DFT results

Crystal & Space group & Functional & Remark & Heat of formation [eV per atom] \\
\hline
molybdenum cobalt silicide (MoCoSi) & P$\bar{6}$2m & DFT (r2SCAN) & doubtful: it includes the strain energy of another functional's geometry & -0.35 \\
Sc$_3$In$_2$Ga$_3$ intermetallic & P$\bar{6}$m2 & DFT (PBE) & - & -0.33 \\